PBEsol ΔSCF on r2SCAN+rVV10 geometries gives a C atom (bonded to O and 2 C, and to P of the surface) of intact adsorbed hexafluoroacetylacetone (enol) on bare InP(110) (coverage 0.68 per nm²) (remark: its lab check passed, but had no case like this) a C 1s core ionization energy (relative to the vacuum level of the surface with no adsorbate, calibrated using one experimental peak) of 291.79 eV. PBEsol gives the band of the symmetric N-H stretch of weakly hydrogen-bonded NH2 bonded to two Hf (2 modes per cell) at the reacting site after the step N-H* + HfCl4 → N-HfCl3* + HCl on amine-functionalized monoclinic HfO₂(001) (3.8 bridging NH₂ per nm², 3.8 bridging OH per nm²) (1.1 nm² cell) (remark: not checked against measurements; the product may have lower forms) an IIR per cell (E ⊥ surface) of 22 km/mol.